First-principles data

| formula | symmetry | method | result |
|---|---|---|---|
| MgFe₂ZnGe₂ | P4/nmm, #129 | r²SCAN | volume 15.2 Å^3/atom |
| ordered Mg₀.₂₅Zn₀.₇₅Ni | I4/mmm, #139 | the RPA on the bulk modulus (on r2SCAN's orbitals) | random phase approximation (RPA) bulk modulus B 130 GPa |
| ScZrN | Imma, #74 | r²SCAN | magnetic moment per atom 0.00 μ_B/atom |
| Co₂VO₅ | C2/m, #12 | r2SCAN+U | heat of formation -1.68 eV per atom |
| Hf₃Ti₄Fe₁₆In | P4̄3m, #215 | r²SCAN | ρ 8.65 g/cm^3; formation energy with respect to competing phases -1 meV atom⁻¹; cohesive energy 5.00 eV per atom; density of states at the Fermi energy 0.52 per eV per atom |
| VO | Pmmn, #59 | r²SCAN | largest site-resolved magnetic moment 2.05 μ_B; saturation magnetisation μ_0M_s 0.00 T; energy gain of the FM state over the most stable alternative spin configuration -455 meV per magnetic atom |
| FeGa3O6 | P-6m2 | PBE0 | largest site-resolved magnetic moment 3.74 μ_B; energy gain of the FM state over the most stable alternative spin configuration -292 meV per magnetic atom |
| CuNiF₇ | C2/c, #15 | r²SCAN | volume 12.6 Å^3/atom |